{"compound": "anatase-structured TiO2–HfO2 ordered as a (001) superlattice", "system": "layer thicknesses of 5 and 1 cation planes, stress-free C2 structure", "method": "r²SCAN+rVV10", "remark": "not checked against measurements", "effective number of neighbours coordinating hafnium": 5.7, "maximum displacement d_max of Hf from its ideal site [Å]": 0.00, "maximum displacement d_max of O from its ideal site [Å]": 0.23}